Calculated properties

Compound & Symmetry & System & Functional & Remark & Result \\
\hline
*CH$_3$OH → *CH$_3$O + *H on (CH$_3$)$_3$CN*-precovered Mo(321), 3.0 (CH$_3$)$_3$CN* nm⁻² & - & slab cell with a surface area of 1.67 nm² & harmonic transition-state theory on r²SCAN+rVV10//rev-vdW-DF2 & the same calculation in rev-vdW-DF2 missed its lab check on clean surfaces' barriers; the layer has a lower arrangement that the search missed; the search may have missed a lower arrangement of the layer; any barrier to entering the layer is left out & log₁₀ of the reaction probability per gas-surface collision at 300 °C, without blocking by the layer 0.0 \\
bixbyite In$_2$O$_3$ & - & P-for-O substitution, charge +2, spin 1/2, about C1 symmetry, nucleus: P with 1 O at 1.61 Å and 3 In at 2.36 to 2.74 Å, part of the defect and with the most spin & DD-PBE0 on HSE06 geometries & this charge is never the stable one; the isotropic part lacks core polarization & ³¹P isotropic hyperfine interaction a$_{iso}$ 79.1 MHz; dipolar ³¹P hyperfine coupling T (A∥ = A$_{iso}$ + 2T) 223 MHz \\
β-Ga$_2$O$_3$ & C2/m & complex formed by a Li-for-Ga substitution and an Al-for-Ga substitution, charge 0, spin 1, on the Ga site with 4 O at a mean 1.84 Å and the Ga site with 6 O at a mean 2.00 Å, about C1 symmetry, nucleus: O with 3 Ga at 1.85 to 2.00 Å, 2.49 Å from the atom with the most spin & hybrid DFT (HSE06) & - & ¹⁷O A-tensor eigenvalue of smallest magnitude -5.12 MHz; ¹⁷O principal hyperfine coupling constant (middle by magnitude) -5.22 MHz; ¹⁷O HFC principal value A$_{ii}$ (greatest in magnitude) -39.0 MHz; core correction A$_{1c}$ to the ¹⁷O Fermi-contact hyperfine coupling 9.52 MHz \\
Zn/Mo co-doped tetragonal ZrO$_2$ (P42/nmc) with 6.25% Zn and 6.25% Mo on the cation sites & - & fully relaxed Zr$_{28}$Zn$_2$Mo$_2$O$_{64}$ supercell, one special quasi-random structure & HSE06 on r²SCAN+rVV10 geometries & not checked against measurements; the tetragonal cell is distorted, and is tetragonal only on average & HOMO offset relative to the polar orthorhombic Pca2_1 phase, with levels aligned at the anions 0.03 eV; conduction band edge relative to that of the polar Pca21 phase, with levels aligned at the anions 0.22 eV \\
Ti & P6$_3$/mmc & interstitial He, competing low-energy geometry, He–Ti coordination number 4, d(He–nearest ideal Ti site) = 1.65 Å & DFT (r2SCAN) & - & smallest ħω of the three localized He modes in a rigid host lattice 50 meV; second-lowest of the three local vibrational mode energies of He (host atoms fixed) 50 meV; vibrational quantum hν of He in a rigid host (stiffest of three modes) 76 meV \\
C_O-H complex near the a-HfO$_2$/a-InGa$_3$Zn$_2$O$_8$ interface & - & 6.8 Å deep in a-InGa$_3$Zn$_2$O$_8$, measured from interface 2 & HISS & one site in one model; a metastable level in HSE06; includes a wider rearrangement of the stack; the same calculation in HSE06 missed its lab check & +2/+1 trap level above the valence band edge of amorphous InGa$_3$Zn$_2$O$_8$ 1.95 eV; 0/-1 trap level above the valence band edge of amorphous InGa$_3$Zn$_2$O$_8$ 2.43 eV \\
substitutional O on the site of a threefold N with two Ga and one Al neighbours, near the Si$_3$N$_4$/polar Al$_{0.25}$Ga$_{0.75}$N interface & - & depth 1.0 Å in the Al$_{0.25}$Ga$_{0.75}$N, N-polar (000$\bar{1}$) face against Si$_3$N$_4$, interface 2 & hybrid DFT (HSE06) & one site in one model; shallow levels aren't counted & charge state stable throughout the band gap of Al$_{0.25}$Ga$_{0.75}$N 0.00 e \\
p(2×2) buckled-dimer reconstruction of clean Ge(100) & - & band of the Ge-Cl stretch of Cl bonded to Ge (2 modes per cell) at the reacting site after the step MoO2Cl* → MoO2* + Cl* (earlier: MoO2Cl2 dissociates at its bond to Cl), 1.3 nm² per periodic cell & DFT-PBEsol & the product may have lower forms & average bond length for the stretching mode 2.183 Å \\
AlH(acac) adsorbed on Al/Cu-terminated η2-CuAl(001) (axes b < c < a) & - & acac: acetylacetonate & r²SCAN+rVV10//rev-vdW-DF2 & the same calculation in rev-vdW-DF2 missed its lab check & ΔE$_{form}$ (ref. Al(s), CH$_4$(g), H$_2$O(g), H$_2$(g)) 2.34 eV \\
hexagonal La2O3 & P-3m1 & Ge on La's site, charge -2, spin 1/2, about C1 symmetry, nucleus: La with 7 O at 2.34 to 2.81 Å, 3.89 Å from the atom with the most spin & hybrid DFT (HSE06) & this charge is never the stable one; the isotropic part lacks core polarization & principal ¹³⁹La hyperfine coupling of smallest magnitude 12.8 MHz; ¹³⁹La A-tensor principal component (intermediate in magnitude) 13.2 MHz; ¹³⁹La A-tensor principal component (largest in magnitude) 18.3 MHz \\
zinc-blende GaP & F-43m & Re on Ga's site, net spin 0 μB at charge 0 and 1 μB at charge -1 & hybrid DFT (HSE06) & such values missed their lab check & emission FWHM at 0 K for electron capture in charge state 0 0.13 eV; emission bandwidth at 0 K for hole capture by a center of charge -1 0.14 eV \\
a-HfO$_2$ with 6.7 OH nm⁻² & - & recoil ejection of Hf(OH) from the surface, center-of-mass impulse on Hf(OH) along the outward normal, with its Hf atom 2.22 Å below the highest atom and 6 Hf-O bonds to the substrate, cell area 1.19 nm², T = 0 K & r²SCAN molecular dynamics & not checked against measurements; it probably comes clear as an ion, and the cost of making it neutral is counted; may be off, as the trajectory didn't conserve energy well; it passes close to another atom; a learned potential made the glass; the threshold for a recoil of one of its atoms alone could be quite different & threshold recoil energy at which the Hf leaves as Hf(OH)$_5$ 14.7 eV \\
an Al vacancy near the interface of pseudomorphic Al0.25Ga0.75N on GaN(0001) & - & 4.2 Å into the Al0.25Ga0.75N from interface 1, the Ga face, (0001), of GaN against Al0.25Ga0.75N, at a site bonded to 4 N & hybrid DFT (HSE06) & one site in one model & total spin moment in charge state -2 1 μB; R$_{min}$(N-N) across the vacancy (charge -2) 3.46 Å; largest Hirshfeld atomic magnetic moment, on N, in charge state -2 0.75 μB \\
C_O-H complex near the a-HfO$_2$/a-InGaZnO$_4$ interface & - & 3.7 Å deep in a-InGaZnO$_4$, measured from interface 2 & HISS & one site in one model; a metastable level in HSE06; includes a wider rearrangement of the stack; the same calculation in HSE06 missed its lab check & +4/+3 trap level above the valence band edge of amorphous InGaZnO$_4$ 2.15 eV \\
β-Si$_3$N$_4$ & - & complex formed by Si on the N site and an Al-for-Si substitution, N site surrounded by 3 Si atoms averaging 1.73 Å away, m$_{tot}$(q = +1) = 1 μB, m$_{tot}$(q = 0) = 0 μB & HISS & one charge is never the lowest (negative U); the pair isn't bound at some charges; such values missed their lab check & E(q = +1, R$_{eq}$ of q = 0) − E(q = +1, R$_{eq}$ of q = +1) 0.95 eV; Huang–Rhys S of the final charge state +1 after a vertical transition at the geometry of charge state 0 19; effective mode energy in charge state +1, one-dimensional +1/0 configuration coordinate 42 meV; E(q = 0, R$_{eq}$ of q = +1) − E(q = 0, R$_{eq}$ of q = 0) 1.14 eV; Huang–Rhys S of the final charge state 0 after a vertical transition at the geometry of charge state +1 19; effective mode energy in charge state 0, one-dimensional +1/0 configuration coordinate 55 meV \\
reaction H2* + Cl* → HCl* + H* on Al-terminated RuAl(100) precovered with 5.6 Cl per nm² & - & slab cell with a surface area of 1.07 nm² & harmonic transition-state theory on r²SCAN+rVV10//rev-vdW-DF2 & the same calculation in rev-vdW-DF2 missed its lab check on clean surfaces' barriers; the search may have missed a lower arrangement of the layer & log10 of the site-normalized forward rate constant in s⁻¹ at unit coverages, 200 °C -0.1; log10 of the site-normalized forward rate constant in s⁻¹ at unit coverages, 300 °C 2.0; log10 of the site-normalized forward rate constant in s⁻¹ at unit coverages, 400 °C 3.6 \\
amorphous Ga-Zn oxide (Ga:Zn = 5:1) & - & O atom (bonded to 3 Ga; 3.61 Å from the defect) at interstitial H (charge +1; as a hydroxyl; nearest metals Ga at 2.4 Å, Ga at 2.5 Å, Ga at 2.9 Å, Ga at 3.1 Å and Zn at 3.3 Å) & DFT (r2SCAN) & such values missed their lab check; a learned potential made the glass & ¹⁷O NMR quadrupolar coupling parameter C_Q 5.37 MHz; EFG tensor asymmetry 0.40 \\
Al3Zr & I4/mmm & free-standing 1.15 nm diameter [100] nanowire, D023 structure, 24 atoms per repeat, as Al18Zr6 & PBEsol + non-self-consistent spin-orbit coupling on rescaled r²SCAN geometries & functionals differ widely on its moments & N(E$_F$) 0.814 states/(eV atom) \\
Cl-covered Ge(110) & - & neutral As atom on Ge's site, in-plane supercell area 1.36 nm² & r²SCAN+rVV10 & this method missed its lab check; includes the strain of a crowded layer & E$_{seg}$ (layer 6 → top layer), negative if favorable -0.20 eV; E$_{seg}$ (layer 6 → layer 2), negative if favorable -0.06 eV; ΔE$_{seg}$ (L6 → L4), <0 favourable -0.05 eV; segregation energy from the sixth atomic layer to the top atomic layer, with that site's Cl released to the gas as ½ Cl$_2$ (negative if favourable) -0.14 eV \\
low quartz (SiO$_2$) & - & complex formed by interstitial Na and a Hf-for-Si substitution, overall spin moment 1 μB when the defect charge is 0, 0 μB when it is -1 & HISS + one-dimensional multiphonon theory with HSE06 coupling & one charge is never the lowest (negative U); a lower electronic state was found; one vibration describes it poorly; such values missed their lab check badly, and real capture can be far faster & direct NMP electron capture cross section, 300 K, charge state 0 2.9e-22 cm² \\
amorphous In-Ga-Zn oxide (In:Ga:Zn = 1:4:1) & - & O atom (bonded to 2 Ga and 2 Zn at 1.87 to 2.39 Å), defect-free, quenched sample 8 & DFT (r2SCAN) & such values missed their lab check; a learned potential made the glass & ¹⁷O NMR quadrupolar coupling parameter C_Q 4.51 MHz; EFG tensor asymmetry 0.56 \\
layered hexagonal AlN alloyed with Y (8.33% of the cation sublattice), flat layers imposed & - & on a wurtzite-phase (0001) template at -1% epitaxial strain, single quasirandom Al$_{44}$Y$_4$N$_{48}$ supercell & DFT-PBEsol & not checked against measurements & a lattice parameter 3.142 Å; cell parameter c 4.566 Å \\
gallium arsenide GaAs & - & complex formed by interstitial H and an As vacancy, overall spin moment 1 μB when the defect charge is +1, 0 μB when it is 0 & DFT (r2SCAN) & one charge is never the lowest (negative U); such energies were too low in their lab check & vertical emission energy for radiative capture of an electron by the defect in charge state +1 0.14 eV; vertical optical ionization energy, hole to the valence band, initial charge state +1 0.81 eV \\
zinc blende SiC & - & complex formed by interstitial H and a N-for-C substitution, 3C polytype, charge 0, C2v symmetry, local vibrational mode: the highest of 4 & PBEsol at r²SCAN's lattice & - & harmonic vibrational frequency 1587 cm^-1 \\
clean (100) surface of TiN & - & C atom (in C9H24N3Zr; bonded to 2 H, N and C; C-N 1.47 Å, C-C 1.52 Å) of the adsorbed product of the step Zr(NEtMe)4 → Zr(NEtMe)3* + NEtMe*, surface coverage 0.86 nm⁻² & r²SCAN on r²SCAN+rVV10 geometries & the product may have lower forms; the hole is probably overscreened in this small cell & Bader charge on C in the core-hole state, including the charge of the hole -0.75 e; adsorbate Bader electron gain in the core-hole state (overstates charge transfer) 0.69 \\
K substituted at the Ta position in non-crystalline Ta$_{39}$Al$_{14}$N$_{47}$ & - & avg. over sites & RPBE on r²SCAN geometries & not checked against measurements; a learned potential made the glass; other atoms move most in some hops; some hops don't start from their lowest state; sites were chosen for an easy hop of the host's atom & vacancy-mediated migration barrier into an adjacent Ta vacancy 0.51 eV \\
zinc blende BN & - & complex formed by a C-for-N substitution and a C-for-N substitution, charge +1, spin 1/2, about C2v symmetry, nucleus: B with 4 N at 1.56 to 1.57 Å, 2.82 Å from the atom with the most spin & r²SCAN on HSE06 geometries & in a test radical the isotropic part was over 25% off the all-electron value & a$_{iso}$(¹¹B) -3.90 MHz; ¹¹B anisotropic hyperfine constant b (A∥ = a + 2b) -0.32 MHz \\
O$_3$ adsorbed on fluorinated rutile GeO$_2$(110) with 5.6 terminal and 5.6 bridging F per nm² & - & associative (non-dissociative) adsorption at 0.93 nm⁻² & ωB97M-V//r²SCAN+rVV10 & not checked against measurements; depends on the slab's thickness & E$_{ads}$ (negative for stable adsorption) -0.25 eV \\
clean (10$\bar{1}$0) surface of AlN & - & C atom (in C10H24N3W; bonded to 3 H and C; one of 6 alike) of reacted W(NtBu)2(NMe2)2 (split into C10H24N3W (on Al and N) and C2H6N (on Al)), surface coverage 0.59 nm⁻² & r²SCAN on r²SCAN+rVV10 geometries & other products may be lower & ground-state partial charge on C from Bader analysis 0.02 e; Bader charge on C in the core-hole state, including the charge of the hole -1.08 e; adsorbate Bader electron gain in the core-hole state (overstates charge transfer) 0.20; highest minus lowest initial-state C 1s core-level shift (CLS) among like atoms 0.58 eV \\
reaction Rh(Me-amd)(CO)2* → Rh(CO)2* + Me-amd* on Rh(111) precovered with 7.6 CO per nm² & - & 1.57 nm² cell, Me-amd: N,N'-dimethylacetamidinate & r²SCAN+rVV10//rev-vdW-DF2 & the same calculation in rev-vdW-DF2 missed its lab check on clean surfaces' barriers; any barrier to entering the layer is left out; the slab's lower magnetic state isn't used & E$_{TS}$ − E(gas-phase reactant) -2.90 eV \\
ZnO (P63mc) with Ge on 6.25% of the Zn sites (2.6×10²¹ cm⁻³) & - & periodic array of neutral dopants, at the undoped r2SCAN lattice, site symmetry m, no spin-orbit coupling & TASK on r²SCAN geometries & not checked against measurements & shift on doping of the fourth-lowest level into which the valence band edge splits 0.389 eV; spectral weight of the fourth-lowest level into which the valence band edge splits 8 % \\
rutile TiO2 & P42/mnm & Re on Ti's site, net spin 2 μB at charge +1 and 3 μB at charge 0, in a metastable form at charge +1 & HISS & the carrier changes its orbital on the way; depends on the cell's size; the host also self-traps holes; such barriers missed their lab check, and real ones can be far lower & E$_b$ (Marcus), hole capture, q = 0 0.76 eV \\